Computed values

Formula & Symmetry & Case & Functional & Remark & Isotropic ⁹¹Zr hyperfine coupling a [MHz] \\
\hline
monoclinic ZrO$_2$ & - & Cl dopant on an O site next to a Sc dopant on a Zr site, charge +1, spin 1/2, on the O site with 3 Zr at a mean 2.09 Å, about C1 symmetry, nucleus: Zr with 7 O at 2.06 to 2.26 Å, 2.26 Å from the atom with the most spin & PBEsol on HSE06 geometries & this charge is never the stable one; the isotropic part is numerically unsure by about 3 MHz; the isotropic part lacks core polarization & 6.27 \\
ordered Hf$_{0.5}$Zr$_{0.5}$O$_2$ & Pc & Ga dopant on a Hf site next to a La dopant on a Zr site, polar orthorhombic phase, Hf and Zr in alternate (001) planes, charge -1, spin 1/2, about C1 symmetry, nucleus: Zr with 7 O at 2.05 to 2.30 Å, 2.15 Å from the atom with the most spin & PBEsol on HSE06 geometries & this charge is never the stable one; the isotropic part is numerically unsure by about 3 MHz; the isotropic part lacks core polarization & 9.70 \\